Computed values

With r2SCAN, we obtain for YScTaNbO8 [P2] (remark: doubtful: it includes the strain energy of another functional's geometry) an energy of mixing from YScTa2O8 and YScNb2O8 in the P2 structure of 0.341 meV/atom.